Computed values

We ran HSE06 ΔSCF on r2SCAN+rVV10 geometries on a C atom (bonded to 3 H and N; one of 10 alike) of intact adsorbed Ta(NMe2)5 on a-Al₂O₃ functionalized with OH at 7.2 groups/nm² (at a coverage of 0.45/nm²) (remark: its lab check passed, but had no case like this; one small patch, and a learned potential made the glass; the surface is metastable, as it has a lower form; partly dissociated, with a bond stretched by over 18%; at best metastable, as a reacted form is lower; a bond of the surface opens) and found that its C 1s core ionization energy (relative to the vacuum level of the surface with no adsorbate, calibrated using one experimental peak) is 290.32 eV.
We ran HSE06 ΔSCF on r2SCAN+rVV10 geometries on a C atom (in C2H3O2; bonded to 3 H and C) of reacted acetic acid (split into C2H3O2 (on Sn) and H (on O)) on bare rutile SnO2(110) (coverage 0.78 per nm²) (remark: its lab check passed, but had no case like this; other products may be lower) and found that its C 1s core ionization energy (relative to the vacuum level of the surface with no adsorbate, calibrated using one experimental peak) is 291.57 eV.
We ran r2SCAN ΔSCF on r2SCAN+rVV10 geometries on a C atom (in C8H19N2OW; bonded to N and 3 C; one of 2 alike) of the adsorbed product of the step O-W(NtBu)2(NMe2)* + H2O → O-W(NtBu)2(OH)* + HNMe2 (earlier: W(NtBu)2(NMe2)2 binds at O-H and loses NMe2 as HNMe2) on a-InGaZnO₄ functionalized with OH at 6.9 groups/nm² (at a coverage of 0.86/nm²) (remark: its lab check passed, but had no case like this; one small patch, and a learned potential made the glass; the surface is metastable, as it has a lower form; the product may have lower forms) and found that its C 1s core ionization energy (relative to the vacuum level of the surface with no adsorbate, calibrated using one experimental peak) is 290.73 eV.
We ran HSE06 ΔSCF on r2SCAN+rVV10 geometries on a C atom (in C5H5O3Ru; bonded to H, O and 2 C; one of 2 alike) of the adsorbed product of the step O-Ru(C5H5)* + O3 → O-Ru(C5H5O3)* (earlier: RuCp2 binds at O-H and loses Cp as CpH) on (101) surface of α-cristobalite SiO₂ with a single-silanol density of 4.9 nm⁻² (at a coverage of 0.61/nm²) (remark: its lab check passed, but had no case like this; the product may have lower forms) and found that its C 1s core ionization energy (relative to the vacuum level of the surface with no adsorbate, calibrated using one experimental peak) is 292.21 eV.
We ran HSE06 ΔSCF on r2SCAN+rVV10 geometries on a C atom (in C11H18OTi; bonded to 3 C and Ti; one of 5 alike) of the adsorbed product of the step O-H* + O-Ti(C5Me5)(OMe)2* → (O)2Ti(C5Me5)(OMe)* + MeOH (earlier: Ti(C5Me5)(OMe)3 binds at O-H and loses OMe as MeOH) on hydroxylated anatase TiO₂(001) at a terminal OH coverage of 4.7 nm⁻² (at a coverage of 0.78/nm²) (remark: its lab check passed, but had no case like this; the real surface's full reconstruction is left out; the product may have lower forms) and found that its C 1s core ionization energy (relative to the vacuum level of the surface with no adsorbate, calibrated using one experimental peak) is 290.03 eV.
When a C atom (in C2H3O2; bonded to 3 H and C) of reacted acetic acid (split into C2H3O2 (on Y) and H (on O)) on fluorinated (111)-oriented bixbyite Y₂O₃ surface with 3.1 μ-F per nm² (at a coverage of 0.52/nm²) is calculated with r2SCAN ΔSCF on r2SCAN+rVV10 geometries (remark: its lab check passed, but had no case like this; other products may be lower), the C 1s core ionization energy (relative to the vacuum level of the surface with no adsorbate, calibrated using one experimental peak) is 290.41 eV.
When a C atom (in C2H6ClSi; bonded to 3 H and Si; one of 2 alike) of reacted SiMe2Cl2 (split into C2H6ClSi (on Ti) and Cl (on Ti)) on clean (100) surface of TiN (at a coverage of 0.86/nm²) is calculated with PBEsol ΔSCF on r2SCAN+rVV10 geometries (remark: its lab check passed, but had no case like this; other products may be lower; the hole is probably overscreened in this small cell), the C 1s binding energy (referenced to the Fermi level, calibrated to one measured line) is 284.27 eV.
We ran r2SCAN ΔSCF on r2SCAN+rVV10 geometries on a C atom (bonded to 3 H and C; one of 2 alike) of intact adsorbed acetylacetone (enol) on amorphous HfO₂ surface with F at an areal density of 6.7 atoms/nm² (at a coverage of 0.84/nm²) (remark: its lab check passed, but had no case like this; one small patch, and a learned potential made the glass; the surface is metastable, as it has a lower form) and found that its C 1s core ionization energy (relative to the vacuum level of the surface with no adsorbate, calibrated using one experimental peak) is 291.51 eV.
We ran r2SCAN ΔSCF on r2SCAN+rVV10 geometries on a C atom (in C8H21HfO4; bonded to 2 H, O and C; C-O 1.45 Å, C-C 1.51 Å) of reacted Hf(OEt)4 (turned into C8H21HfO4 (with H from the slab, on Ru)) on H/Ru(0001) (1 ML, fcc hollow) (at a coverage of 0.63/nm²) (remark: its lab check passed, but had no case like this; other products may be lower) and found that its C 1s binding energy (referenced to the Fermi level, calibrated to one measured line) is 286.50 eV.
We ran r2SCAN ΔSCF on r2SCAN+rVV10 geometries on a C atom (in C2H5N; bonded to 2 H and N, and to Rh of the surface) of the adsorbed product of the step NMe2* → MeN=CH2* + H* (earlier: NMe2 is adsorbed alone) on bare Rh(111) (coverage 1.01 per nm²) (remark: its lab check passed, but had no case like this; the product may have lower forms) and found that its C 1s binding energy (referenced to the Fermi level, calibrated to one measured line) is 284.01 eV.
When a C atom (bonded to H and 2 C; C-C 1.38 to 1.39 Å; one of 2 alike) of intact adsorbed pyridine on clean (101̄0) surface of GaN (at a coverage of 1.01/nm²) is calculated with r2SCAN ΔSCF on r2SCAN+rVV10 geometries (remark: its lab check passed, but had no case like this; less sure, as electrons probably drifted into a level that the hole pulls down), the C 1s core ionization energy (relative to the vacuum level of the surface with no adsorbate, calibrated using one experimental peak) is 291.04 eV.
When a C atom (bonded to 3 H and C; 1.5 Å above the adsorbate-free surface's top heavy atom) of intact adsorbed Hf(NEtMe)4 on clean (111) facet of bixbyite-structured In₂O₃ (at a coverage of 0.56/nm²) is calculated with PBEsol ΔSCF on r2SCAN+rVV10 geometries (remark: its lab check passed, but had no case like this), the C 1s core ionization energy (relative to the vacuum level of the surface with no adsorbate, calibrated using one experimental peak) is 290.37 eV.